{"formula": "In2O3:H (Ia-3, [H] = 4.8×10²⁰ cm⁻³, 1.04% of O sites)", "case": "periodically repeated neutral dopants, lattice constants fixed at the undoped r2SCAN values, no SOC", "xc": "TASK on r2SCAN geometries", "remark": "the same calculation in HSE06 missed its lab check", "calculated change in the band gap (undoped host with as many electrons in jellium) [eV]": -0.025, "rise of the absorption edge (undoped host with as many electrons in jellium) [eV]": 0.746, "optical effective mass (undoped host with as many electrons in jellium) [m_e]": 0.344, "unscreened plasma energy (undoped host with as many electrons in jellium) [eV]": 1.38}
{"formula": "amorphous indium-zinc oxide (5:1 In:Zn)", "case": "O atom (bonded to 4 In; 3.40 Å from the defect) at two interstitial H from a split H2 (charge 0; as one H on metal and a hydroxyl; the metals nearest to either H are In at 1.8 Å, Zn at 2.3 Å, In at 2.6 Å, In at 2.8 Å and In at 3.2 Å)", "xc": "r2SCAN", "remark": "such values missed their lab check; a learned potential made the glass", "quadrupole coupling C_Q of ¹⁷O [MHz]": 2.57, "field-gradient asymmetry η": 0.46}
{"formula": "Si0.5Ge0.5(100) 2×1 with a single F bonded to each dimer atom", "case": "etch step (*Ge)2(*SiF)GeF → the surface without it + GeF2(g) (GeF2 leaving, with its neighbour's F), 1.22 nm^2 surface supercell", "xc": "RPBE//r2SCAN+rVV10", "remark": "r2SCAN+rVV10 missed its lab check on barriers; for the first to leave a perfect terrace; one random arrangement of the alloy", "reverse barrier (from the adsorbed products) [eV]": 0.76}
{"formula": "beta-Si3N4", "case": "O_N-v_N complex, 3-fold Si-coordinated N site (mean distance 1.73 Å) and 3-fold Si-coordinated N site (mean distance 1.74 Å), total magnetic moment 1 μB for q = -1 and 0 μB for q = -2", "xc": "r2SCAN", "remark": "such energies were too low in their lab check", "vertical emission energy if radiative (electron capture at charge -1) [eV]": 0.54, "vertical photoionization energy (electron release from charge -2) [eV]": 2.36, "vertical emission energy if radiative (hole capture at charge -2) [eV]": 2.63, "vertical photoionization energy (hole release from charge -1) [eV]": 4.45}
{"formula": "Pd(OH)(Me-amd) + e⁻ → Pd(OH) + Me-amd⁻ (gas-phase DEA)", "case": "Me-amd: N,N'-dimethylacetamidinato", "xc": "PBE0-D3(BJ)//ωB97X-D3(BJ)", "remark": "not checked against measurements", "thermochemical threshold energy at 0 K [eV]": 1.14}
{"formula": "CH3NN* dissociation to CH2NN* + H* at the (111) surface of platinum", "xc": "rev-vdW-DF2", "remark": "not checked against measurements", "reaction energy (each species adsorbed separately) [eV]": 0.23}
{"formula": "Ir(100) with adsorbed CCCH2CH2CH(C)O", "xc": "optB88-vdW//rev-vdW-DF2", "remark": "the same calculation in rev-vdW-DF2 missed its lab check", "formation energy (against CH4(g), H2O(g) and H2(g)) [eV]": 5.54}
{"formula": "an N dangling bond (backed by two Si) with added F near the interface of Si3N4 on the polar faces of Al0.25Ga0.75N", "case": "1.8 Å into the amorphous Si3N4 from interface 2, the N face, (000-1), of Al0.25Ga0.75N against Si3N4", "xc": "r2SCAN", "remark": "one site in one model; the site was built around H, so may be tight; a lower structure may be missing; the passivant doesn't stay bonded at the defect; the defect moves or rebonds away from this site; not checked against measurements", "binding energy (positive if bound) relative to a free F atom (Fermi level at mid-gap of Al0.25Ga0.75N) [eV]": 2.72, "binding energy (positive if bound) relative to a free F atom (Fermi level at the CBM of Al0.25Ga0.75N) [eV]": 4.17}